First-principles data

1. rutile-structured TiO₂ with 2 yttrium substituted for titanium and 1 missing oxygen atom per 8 formula units, lowest arrangement found, (110) film clamped to the lattice of RuO2, space group Cm, the ideal rutile cell's axes a ≤ b, single domain at 0 K and fixed strain: r2SCAN+rVV10 with PBEsol's Born charges and ε∞ (remark: this method missed its lab check; the rutile cell is partly reconstructed; for one orientation of the dopants; the cell is polar, so this may be a frozen ferroelectric's response; undoped rutile TiO2 comes out much too soft) lowest principal static permittivity 13.3, middle principal static permittivity 40.2, highest principal static permittivity 48.6
2. elementary step Al(CH₃CH(CH₂)CH₃)3* + ScCl₃* → Al(CH₃CH(CH₂)CH₃)3Cl* + ScCl₂* on Al₃Sc(111) with mixed Al/Sc termination: RPBE//rev-vdW-DF2 (remark: only an estimate, as no saddle converged; the top lies below the separated reactants or products) activation barrier from the separately adsorbed reactants 0.80 eV
3. a-Ta₂O₅ with a surface OH coverage of 4.7 per nm², tricarbonyl(trimethylenemethane)ruthenium adsorbed on a full inhibitor layer of trimethoxy(propyl)silane (bound by Si(nPr)(OMe)3 + H* → SiC5H13O2* + CH4O; 1.6 per nm²), less one molecule per cell,, 1.27 nm² cell: r2SCAN+rVV10 (remark: not checked against measurements; one patch of a glass that a learned potential made; the slab has a lower form) molecular adsorption energy (negative if bound) -0.71 eV
4. clean W(110) surface, N atom (bonded to N, and to 3 W of the surface; one of 2 alike) of intact adsorbed N2, coverage 0.88 per nm²: RPBE ΔSCF on r2SCAN+rVV10 geometries (remark: not checked against measurements) core-level N 1s binding-energy shift (relative to N bonded to N in gaseous N2, after adding the adsorbate-free surface's work function) -6.43 eV
5. SiClI adsorbate on IrSi(011) with Si termination, indexed with axes b < a < c: rev-vdW-DF2 net Bader charge on the adsorbate 0.55 e, work function change on adsorption (one adsorbate per 1.57 nm²) -0.08 eV, highest harmonic wavenumber of the adsorbate 534 cm-1
6. the gas-phase dissociative ionization e⁻ + Zr(NCO)(OMe)3 → Zr(OMe)3 + NCO⁺ + 2 e⁻: ωB97M-V//ωB97X-D3(BJ) (remark: not checked against measurements) thermochemical threshold energy at 0 K 16.90 eV
7. clean Mo(110) surface, surface Mo atom (bonded to 10 Mo, and to Cl of the adsorbate; level with the adsorbate-free surface's top heavy atom; one of 6 alike) beside reacted SiHCl3 (split into SiH (on Mo) and 3 × Cl (on Mo)), coverage 0.89 per nm²: r2SCAN+rVV10 (remark: other products may be lower) shortest bond length Mo-Mo 2.59 Å, longest bond length Mo-Mo 3.13 Å, bond length Mo-Cl (to the adsorbate) 2.51 Å
8. surface reaction OH(ads) → H(ads) + O(ads) on Ir(211): harmonic transition-state theory on optB88-vdW//rev-vdW-DF2 (remark: the same calculation in rev-vdW-DF2 missed its lab check on barriers) log10 of the forward rate constant in s⁻¹ (200 °C) 3.9, log10 of the forward rate constant in s⁻¹ (300 °C) 5.4, log10 of the forward rate constant in s⁻¹ (400 °C) 6.5, log10 of the backward rate constant in s⁻¹ (300 °C, per site at unit coverages) 2.3
9. surface decomposition of SiHF₃* to SiHF₂* + F* on the Si termination of tetragonal-phase WSi₂(112): harmonic transition-state theory on optB88-vdW//rev-vdW-DF2 (remark: the same calculation in rev-vdW-DF2 missed its lab check on barriers) log10 of the forward rate constant in s⁻¹ (200 °C) 2.9, log10 of the forward rate constant in s⁻¹ (300 °C) 4.4, log10 of the forward rate constant in s⁻¹ (400 °C) 5.5, log10 of the backward rate constant in s⁻¹ (300 °C, per site at unit coverages) -2.7, log10 of the reaction probability per collision from the gas (300 °C) -8.4
10. a-InGaZnO₄ obtained at a quenching rate of 270 K ps⁻¹, O atom (bonded to 2 In, 1 Ga and 1 Zn; 3.64 Å from the defect) (the higher in coupling of 2 such) at interstitial H (charge -1; as a hydroxyl; nearest metals Zn at 2.5 Å, Ga at 2.8 Å, In at 2.9 Å, Zn at 3.0 Å and Ga at 3.1 Å): r²SCAN (remark: such values missed their lab check; a learned potential made the glass; metals trap two of the electrons, and in HSE06 such forms are almost never as stable as charge +1; includes a lasting rearrangement of the glass) quadrupole coupling C_Q of ¹⁷O 4.41 MHz, field-gradient asymmetry η 0.19
11. gas-phase dissociative ionization e⁻ + SiH2(thf) → SiH(thf) + H⁺ + 2 e⁻, thf: tetrahydrofuran: PBE0-D3(BJ)//ωB97X-D3(BJ) (remark: not checked against measurements) thermochemical threshold energy at 0 K 16.78 eV
12. monoclinic HfO₂, Hf-site Os, net spin 0 μB at charge -2 and 1 μB at charge -3: HISS (remark: a lower electronic state was found; one charge is never the lowest (negative U); such values missed their lab check) vertical photoionization energy (electron release from charge -3) 3.02 eV
13. clean In₂O₃(111) surface of the bixbyite phase, reaction In* + NbF5(g) → [1 Nb in In's place, with 2 F adsorbed]* + InF3(g) at a top In atom (originally bonded to 5 O), 1.78 nm² cell: ωB97M-V//r2SCAN+rVV10 (remark: not checked against measurements) reaction energy of the conversion 0.17 eV
14. removal of one chlorine atom from an isolated WCl(NH₂) molecule to leave W(NH₂): r2SCAN-D4//ωB97X-D3(BJ) (remark: not checked against measurements; a ground state's spin is unsure) bond dissociation energy at 0 K 5.01 eV
15. Sc2RuIn (P4/mmm), r2SCAN structure: r2SCAN + spin-orbit coupling + Boltzmann transport with a constant relaxation time (remark: the same calculation in r2SCAN missed its lab check on Hall coefficients for a constant mean free path) ordinary weak-field Hall coefficient at 295 K (negative if electron-like) (field along a) 2.60 ×10⁻¹⁰ m³/C, ordinary weak-field Hall coefficient at 295 K (negative if electron-like) (field along c) 5.92 ×10⁻¹⁰ m³/C, ordinary weak-field Hall coefficient at 295 K (negative if electron-like) (averaged over directions) 3.71 ×10⁻¹⁰ m³/C
16. isolated neutral Na–Mn diatomic system, lowest electronic state found, relative to the separate atoms: scalar-relativistic MP2 (remark: not checked against measurements) interaction energy (2 Å apart) 2.396 eV, interaction energy (2.2 Å apart) 1.343 eV, interaction energy (2.4 Å apart) 0.683 eV, interaction energy (2.6 Å apart) 0.292 eV, interaction energy (2.8 Å apart) 0.081 eV
17. formation of the CH₃CF₂⁺/CF₃⁻ ion pair in electron collisions with free CF₃CF₂CH₃ molecules, parent molecule: 1,1,1,2,2-pentafluoropropane: B2GP-PLYP-D3(BJ)//ωB97X-D3(BJ) (remark: not checked against measurements) thermochemical threshold energy at 0 K 10.06 eV
18. hafnon (HfO₄Si), vacancy–vacancy complex (v_{Si}–v_{O}), charge -3, spin 1/2, about Cs symmetry, nucleus: Hf with 7 O at 2.12 to 2.27 Å, with the most spin: r2SCAN on HSE06 geometries (remark: hardly checked against measurements for such a metal; the orbital term is left out, and may be large; the isotropic part lacks core polarization) isotropic ¹⁷⁷Hf hyperfine coupling a 286 MHz, axial ¹⁷⁷Hf hyperfine coupling b (A∥ = a + 2b) 15.8 MHz
19. Cl at the coincidence interface of Mo(110) with Si-terminated 3C-SiC(111), one solute atom per 0.84 nm², matched at 6:5 surface cells, rotated by 19.5°, SiC strained by 2.3% and 0.2%: r²SCAN (remark: not checked against measurements; an idealized interface, with no sites tried inside the SiC) segregation energy from a substitutional site in bulk Mo (negative if bound) (most stable site) -2.62 eV
20. tetragonal (P42/nmc) HfO2 with Zr on 25% of the cation sites, stress-free, one quasi-random Hf24Zr8O64 cell: HSE06 on r2SCAN+rVV10 geometries (remark: the same calculation in r2SCAN+rVV10 missed its lab check) energy relative to the polar Pca21 phase 65.6 meV per formula unit
21. SiMe2(NMe2)2 adsorbed on bare TiN(100), coverage 0.86 per nm², intact: r2SCAN+rVV10 shortest bond from adsorbate N to surface Ti 2.50 Å, largest change in Si-N bond length on adsorption 0.065 Å, largest change in C-N bond length on adsorption 0.035 Å, largest change in Si-C bond length on adsorption -0.012 Å
22. methyl-functionalized amorphous SiO₂ (model of SiOCH) with 2.8 Si-CH₃/nm² and 1.4 OH/nm², reaction Ru(chd)(CO)3 → Ru(chd)(CO)2* + CO (Ru(chd)(CO)3 = tricarbonyl(1,3-cyclohexadiene)ruthenium) at a full inhibitor layer of (dimethylamino)trimethylsilane (bound by SiMe3(NMe2) + H* → SiC3H9* + C2H7N; 0.7 per nm²), 1.45 nm² cell: optB88-vdW//r2SCAN+rVV10 (remark: not checked against measurements; a product has no bond to the surface, and might desorb; one patch of a glass that a learned potential made; the slab may have a lower form) reaction energy (from the separated reactants to the adsorbed products) 0.79 eV, reaction energy (from the separated reactants to the separated products) 1.08 eV
23. reaction Ni(tmeda)Cl2* + Si* → Ni(tmeda)Cl* + SiCl* on Si-terminated NiSi2(111), tmeda: tetramethylethylenediamine: harmonic transition-state theory on r2SCAN+rVV10//rev-vdW-DF2 (remark: the same calculation in rev-vdW-DF2 missed its lab check on barriers; further bonds break past the saddle) log10 of the forward rate constant in s⁻¹ (200 °C, per site at unit coverages) 5.4, log10 of the forward rate constant in s⁻¹ (300 °C, per site at unit coverages) 6.7, log10 of the forward rate constant in s⁻¹ (400 °C, per site at unit coverages) 7.6, log10 of the backward rate constant in s⁻¹ (300 °C, per site at unit coverages) -2.1
24. 4-formula-unit SrTiO₃ perovskite supercell with 1 Hf substituted for Ti, (001) film at +1% biaxial strain, space group P1: LDA (remark: not checked against measurements; for one orientation of the dopants) calculated band gap 2.43 eV